When the gas-phase reaction CH3C(CH2)NCCH2 → CH3CCH2 + CH2CN is calculated with PBE0-D3(BJ) (remark: not checked against measurements), the enthalpy of reaction at 298 K is 279.3 kJ mol⁻¹ and the entropy change of the reaction at 298 K and 1 bar is 186 J/(mol K).
We ran LAK on r2SCAN geometries on a Ga atom (neighbours O at 1.86, 1.87, 1.91 and 1.92 Å; nearest metal Ga at 2.78 Å; 1.9 Å from the defect) at an O vacancy (charge +1; the missing O was bonded to 3 Ga; nearest metals Ga at 1.7 Å, Ga at 1.9 Å, Ga at 2.1 Å, Ga at 3.0 Å and Ga at 3.5 Å) in amorphous Ga2O3 (remark: a learned potential made the glass; this form is never the stable one in HSE06) and found that its s-orbital spin population in the atom's PAW sphere is 0.015 electrons, its p-orbital spin population in the atom's PAW sphere is 0.017 electrons and its d-orbital spin population in the atom's PAW sphere is 0.010 electrons.
When perovskite CaZrO3 ((001) film at 0% biaxial strain, space group Pnma) is calculated with DFT (PBEsol) (remark: not checked against measurements), the energy cost of straining the stress-free cell is 0.0 meV per formula unit and the average in-plane stress σ_avg (> 0 for tension) is 0.0 GPa.
We ran ωB97M-V without VV10//ωB97X-D3(BJ) on gaseous SeS (name: selenium monosulfide) (remark: not checked against measurements) and found that its static electronic polarizability (αxx + αyy + αzz)/3 is 7.23 Å³.